{"formula": "Cu3 S3 Sc1", "sg": "R-3", "xc": "hybrid DFT (HSE06)", "theoretical band gap [eV]": 1.9, "observed": "Cu3 S3 Sc1 (trigonal, P-3): band gap = 1.86 eV (thermal gap from conductivity)"}